Calculated properties

[r²SCAN+rVV10] Sc3SbSe2Te4 [R3m] (remark: doubtful: it includes the strain energy of another functional's geometry): heat of formation = -1.23 eV atom⁻¹
[PBEsol+D3(BJ)] monoclinic KBaGaO3 [C2/m] (remark: doubtful: it includes the strain energy of another functional's geometry): heat of formation = -1.91 eV atom⁻¹